{"compound": "the gas-phase reaction Pb(NEt2)2 → PbH(NEt2) + EtN=CHMe", "method": "ωB97M(2)//PBE0-D3(BJ)", "remark": "not checked against measurements", "enthalpy of activation, ΔH‡, at T = 298 K for one step [kJ mol⁻¹]": 114.9}
{"compound": "one Pt atom on free-standing monolayer 1T-SnS2 with one S vacancy in the upper face", "method": "HSE06+rVV10 on r2SCAN+rVV10 geometries", "remark": "the same calculation in r2SCAN+rVV10 missed its lab check", "E_ads at the most favorable site, referenced to the isolated atom, positive for binding [eV]": 6.42, "energy at the penetration transition state, referenced to the free atom [eV]": -4.22, "energy change from an adatom on the pristine sheet to the most stable site [eV]": -1.77, "transition-state energy for passing through the sheet, relative to an adatom on the pristine sheet [eV]": 0.42}
{"compound": "free pair of neutral titanium and cadmium atoms", "system": "energy: CM frame, scattering: classical, potential: repulsive part, state: lowest found", "method": "scalar-relativistic MP2", "remark": "not checked against measurements", "MTCS at 100 eV [Å²]": 4.27, "MTCS at 300 eV [Å²]": 2.58, "MTCS at 1000 eV [Å²]": 1.40, "MTCS at 3000 eV [Å²]": 0.719}
{"compound": "an extra Ca atom in hydrogenated amorphous silicon carbide (SiC:H) with 42% H", "system": "charge +2, Fermi level at mid-gap, mean over cells' lowest sites", "method": "r2SCAN meta-GGA", "remark": "not checked against measurements; the glass is a bond-switching model", "incorporation energy with respect to bulk Ca [eV]": 1.00, "E_sol vs. isolated Ca atom [eV]": -1.10}
{"compound": "amorphous Hf2Si2O5N2", "system": "reaction Si-N + H2O → Si-OH + H-N of one molecule with one Si-N bond, mean over 3 typical bonds", "method": "r2SCAN on r2SCAN+rVV10 geometries", "remark": "the same calculation in r2SCAN+rVV10 missed its lab check on reaction energies; a learned potential made the glass; the search is unsure in glasses with a metal; many such bonds gave no path; at some sites the attacked bond doesn't fully break", "Δ_rE relative to the infinitely separated molecule and glass, negative if exoergic [eV]": 0.72}
{"compound": "tungsten impurity at the CSL Σ5 (210)[001] symmetric tilt boundary in fcc iridium", "system": "solute concentration at the boundary of 1 atom/0.83 nm²", "method": "RPBE", "remark": "the same calculation in r2SCAN missed its lab check", "ΔE_seg for the most stable segregation site, bulk Ir substitutional reference (negative = attractive) [eV]": -0.10}
{"compound": "Cu", "space_group": "Fm-3m", "system": "free-standing 1.77 nm thick (110) film, 14 atomic layers, 300 K, current along [001]", "method": "RPBE on rescaled r2SCAN geometries", "remark": "not checked against measurements", "G_ball/W (ΔE_F = -0.2 eV) [G₀/nm]": 21.2, "G_ball/W (ΔE_F = -0.1 eV) [G₀/nm]": 20.9, "G_ball/W (ΔE_F = +0.1 eV) [G₀/nm]": 21.8, "G_ball/W (ΔE_F = +0.2 eV) [G₀/nm]": 22.1}
{"compound": "Pca21-phase Hf₀.₅Zr₀.₅O₂ doped with 6.25% Al and 6.25% Ga (cation-site basis) and containing 3.12% compensating O vacancies (O-site basis)", "system": "unstressed, one Hf₁₄Zr₁₄Al₂Ga₂O₆₂ SQS, uniform polarization inversion, SA-type oxygen displacement across the cation planes, Pbcm structure on the path", "method": "GGA-PBEsol", "remark": "the same calculation in r2SCAN+rVV10 missed its lab check; the polar phase is strongly distorted; includes an atom's hop to another site; real films switch at far lower fields", "intrinsic coercive field for forward switching, from the steepest slope of the energy path [MV/cm]": 22.3, "intrinsic E_c from the steepest slope of the path (backward) [MV/cm]": 13.7}
{"compound": "amorphous Ga-Zn oxide (Ga:Zn = 1:1)", "system": "12 O atoms (those within 4 Å of the defect) at an O vacancy (charge +2; the missing O was bonded to 2 Ga and 1 Zn; nearest metals Ga at 1.9 Å, Ga at 2.0 Å, Zn at 2.2 Å, Zn at 3.1 Å and Ga at 3.2 Å)", "method": "r2SCAN meta-GGA", "remark": "not checked against measurements; a learned potential made the glass; without the cell's charged background, about 0.2 eV higher per unit of positive charge", "average defect-induced change in the initial-state O 1s binding energy of the same atoms [eV]": 0.38}
{"compound": "SiMe3(NMe2) adsorbed on fluorinated bixbyite In2O3(111), with 3.4 bridging F per nm²", "system": "molecular adsorbate, areal density 0.56 nm⁻²", "method": "r2SCAN+rVV10", "closest bonding distance of adsorbate N to surface In [Å]": 2.52, "largest change in Si-N bond length on adsorption [Å]": 0.097, "largest change in C-N bond length on adsorption [Å]": 0.035, "largest change in Si-C bond length on adsorption [Å]": -0.017}
{"compound": "a Ga dangling bond (backed by three N) with added Cl near the interface of Al2SiO5 on GaN(0001)", "system": "0.8 Å into the GaN from interface 1, the Ga face, (0001), of GaN against Al2SiO5", "method": "HISS", "remark": "one site in one model; shallow levels aren't counted; a lower structure may be missing; the passivant also bonds to other atoms; includes a wider rearrangement of the stack", "q(E_F = E_VBM), GaN [e]": 2, "stable charge q at the GaN conduction-band edge Fermi level position [e]": 0.00}
{"compound": "bare Ru(0001) surface", "system": "Cl atom (in Cl2Si; bonded to Si) of reacted SiHCl3 (split into Cl2Si (on Ru), H (on Ru) and Cl (on Ru)), θ = 0.99 nm⁻²", "method": "r2SCAN ΔSCF on r2SCAN+rVV10 geometries", "remark": "its lab check passed, but had no case like this; other products may be lower", "BE(Cl 2p3/2) relative to the Fermi edge with single-line experimental calibration [eV]": 198.86}
{"compound": "gas-phase dissociative ionization e⁻ + InMe2(iPr) → InMe2⁺ + iPr + 2 e⁻", "method": "CCSD(T)//ωB97X-D3(BJ)", "remark": "not checked against measurements", "thermodynamic threshold energy at 0 K [eV]": 8.21}
{"compound": "reaction AlF(NH₂)(g) → AlF(g) + NH₂(g)", "method": "PBE0-D3(BJ)//ωB97X-D3(BJ)", "remark": "not checked against measurements", "bond cleavage energy at 0 K [eV]": 2.39}
{"compound": "Sn single atom on defective free-standing 1H-MoS₂ monolayer with a four-atom vacancy (1 Mo + 3 neighbouring S) cut from the upper side", "method": "HSE06+rVV10 on r2SCAN+rVV10 geometries", "remark": "the same calculation in r2SCAN+rVV10 missed its lab check", "E_ads at the most favorable site, referenced to the isolated atom, positive for binding [eV]": 3.42, "energy at the penetration transition state, referenced to the free atom [eV]": -2.95, "energy change from an adatom on the pristine sheet to the most stable site [eV]": -2.27, "transition-state energy for passing through the sheet, relative to an adatom on the pristine sheet [eV]": -1.79}
{"compound": "a-In–Ga–Zn–O with cation ratio In:Ga:Zn = 1:3:6", "system": "O atom (bonded to 1 In and 2 Zn at 1.97 to 2.11 Å), no defects, quench #3", "method": "r2SCAN meta-GGA", "remark": "such values missed their lab check; a learned potential made the glass", "¹⁷O quadrupole coupling constant (C_Q) [MHz]": 4.57, "quadrupolar asymmetry parameter η_Q": 0.63}
{"compound": "*CH₃CCHC(CH₂)O → *CH₃CCHCCH₂ + *O on the Al/Co-terminated CoAl(110) facet", "method": "optB88-vdW//rev-vdW-DF2", "remark": "the same calculation in rev-vdW-DF2 missed its lab check", "transition-state energy relative to the adsorbed reactant [eV]": 0.52}
{"compound": "hydroxylated monoclinic HfO2(001), with 7.6 bridging OH per nm²", "system": "reaction O-H* + GaMe3 → O-GaMe2* + CH4 (first ligand exchange), 1.06 nm² surface cell", "method": "r2SCAN+rVV10", "product bond length r(Ga–O) for the newly formed bond [Å]": 1.95}
{"compound": "cubic CaF₂", "system": "vacancy–vacancy defect pair (v_{Ca}–v_{F}), charge-state-specific ground-state geometry", "method": "r2SCAN meta-GGA", "remark": "the supercell may bias an open shell's anisotropy; not checked against measurements", "(dE_f/dε_∥)_min over orientations, (001) biaxial strain, tension positive, q = 0 [meV/%]": -88, "maximum dE_f/dε over defect orientations for biaxial tensile strain in the (001) plane, charge state 0 [meV/%]": -3, "rate of change of the formation energy with uniaxial-stress tensile strain along [110], q = 0, lowest value over orientations [meV/%]": -38, "dE_f/dε for uniaxial stress ∥ [110] (ε > 0 in tension, q = 0, max. over orientations) [meV/%]": 10}
{"compound": "bare β-Si3N4(0001)", "system": "C atom (in C4H11NSi; bonded to 3 H and N; C-N 1.51 Å) of reacted SiMe3(NMe2) (split into C4H11NSi (on N and Si), H (on N) and CH3 (on Si)), coverage 0.67 per nm²", "method": "PBEsol ΔSCF on r2SCAN+rVV10 geometries", "remark": "not checked against measurements; the surface is metastable, as it has a lower form; other products may be lower", "ΔE_B(C 1s) relative to C bound to one N and 3 H in gaseous (CH3)3SiN(CH3)2 [eV]": 0.61}
{"compound": "a-In–Ga–Zn–O with cation ratio In:Ga:Zn = 1:1:2", "system": "O atom (bonded to 3 Ga at 1.89 to 1.91 Å), no defects, quench #2", "method": "HSE06 on r2SCAN geometries", "remark": "such values missed their lab check; a learned potential made the glass", "¹⁷O quadrupole coupling constant (C_Q) [MHz]": 5.78}
{"compound": "tetragonal TiAl", "space_group": "P4/mmm", "system": "randomly distributed substitutional Al on Ti sites, 11.8 defects per 100 lattice sites, i.e. 24% of the Ti sublattice", "method": "LDA on PBEsol geometries", "density of states at the Fermi level [states/(eV atom)]": 0.64}
{"compound": "free pair of neutral aluminum and cadmium atoms", "system": "lowest potential curve found, separated-atom asymptote set to zero", "method": "scalar-relativistic r2SCAN", "remark": "not checked against measurements", "interaction energy at a separation of 0.2 Å [eV]": 11140.5, "interaction energy at a separation of 0.25 Å [eV]": 6845.9, "interaction energy at a separation of 0.3 Å [eV]": 4527.8, "interaction energy at a separation of 0.35 Å [eV]": 3158.6, "interaction energy at a separation of 0.4 Å [eV]": 2242.1, "interaction energy at a separation of 0.45 Å [eV]": 1609.2}
{"compound": "4H-SiC", "system": "silicon–vacancy defect pair (Si_{C}–v_{C}), 4H polytype, charge -1, spin 1/2, on the quasi-cubic site of C and the quasi-cubic site of C, about C1 symmetry, nucleus: Si with 3 C at 1.90 to 1.96 Å, 2.89 Å from the atom with the most spin", "method": "HSE06 hybrid DFT", "site spin magnetisation (Voronoi-cell integration) [electrons]": 0.193, "PAW-sphere s spin population of the atom [electrons]": 0.033, "p-projected spin magnetization within the atom's PAW sphere [electrons]": 0.060, "integrated d spin density inside the atomic PAW sphere [electrons]": 0.003}